When Ti3Fe4Ge4 in Immm is calculated with r²SCAN, the DOS(EF) is 0.53 per eV per atom. We ran r²SCAN on Sr12Ga6Sn in Im-3 and found that its DOS(EF) is 0.76 per eV per atom. We ran r2SCAN+rVV10 on Y2ScSe4 in Imma and found that its DOS(EF) is 0.28 per eV per atom. We ran r²SCAN on Ag6Au3In2 in C2/m and found that its DOS(EF) is 0.27 per eV per atom. We ran r²SCAN on Sc2Ni3Al9 in C2/c and found that its DOS(EF) is 0.41 per eV per atom. We ran r2SCAN+rVV10 on La2YMgN in P4/mmm and found that its DOS(EF) is 0.83 per eV per atom. We ran r²SCAN on HfZr2Ni9 in P4/mmm and found that its DOS(EF) is 0.25 per eV per atom. We ran r²SCAN on BiZn2IrO8 in Cmmm and found that its DOS(EF) is 0.13 per eV per atom. We ran r²SCAN on Sc3MgS in Pm-3m and found that its DOS(EF) is 0.59 per eV per atom. When ScSnH in P-6m2 is calculated with r²SCAN, the DOS(EF) is 0.22 per eV per atom. When Sc3RhAl2 in P4/mmm is calculated with r²SCAN, the DOS(EF) is 0.42 per eV per atom. When CaZrCo4P4 in P4/mmm is calculated with r²SCAN, the DOS(EF) is 0.31 per eV per atom. We ran r²SCAN on V2Rh3Ir3 in Amm2 and found that its DOS(EF) is 0.45 per eV per atom. We ran r²SCAN on Ni2Cu8Au in C2/m and found that its DOS(EF) is 0.42 per eV per atom. We ran r²SCAN on Sr3Mg7In4 in C2/m and found that its DOS(EF) is 0.45 per eV per atom. When La2YSi2 in P4/mbm is calculated with r²SCAN, the DOS(EF) is 0.28 per eV per atom.